Simulation summary

Ca5Al2Bi6 [Pbam]
functional: r²SCAN+rVV10
incompressibility: 38 GPa

Li2C2O2N8·4H2O [P-1]
functional: r²SCAN+D4
incompressibility: 29 GPa

Mg3ZrCd4 [P4/mmm]
functional: r²SCAN+rVV10
incompressibility: 65 GPa

Sc7MoB24O48 [P1]
functional: r2SCAN
incompressibility: 44 GPa

CoZr7O16 [P1]
functional: r2SCAN
incompressibility: 197 GPa

ordered Sn0.5Ge0.5Te [Pm]
functional: r2SCAN
incompressibility: 30 GPa

maleevite (BaSi2B2O8)
functional: r2SCAN
incompressibility: 76 GPa

Y4BiTe3 [R-3m]
functional: r²SCAN+rVV10
incompressibility: 66 GPa

Nb2S [C2/m]
functional: r²SCAN+rVV10
incompressibility: 144 GPa

ZrMoAl6 [P4/mmm]
functional: r²SCAN+rVV10
incompressibility: 130 GPa

LaI2F [P63/mmc]
functional: r²SCAN+rVV10
incompressibility: 27 GPa

CsUBr6 [R-3]
functional: r²SCAN+rVV10
incompressibility: 13 GPa

Ga2Al2GeO8 [C2/m]
functional: r2SCAN
incompressibility: 181 GPa

In2Te [P-3m1]
functional: r²SCAN+rVV10
incompressibility: 32 GPa

Sr8HgBi5 [I-4]
functional: r²SCAN+rVV10
incompressibility: 30 GPa

ordered GdI0.5Cl2.5 [Pm]
functional: r2SCAN
incompressibility: 15 GPa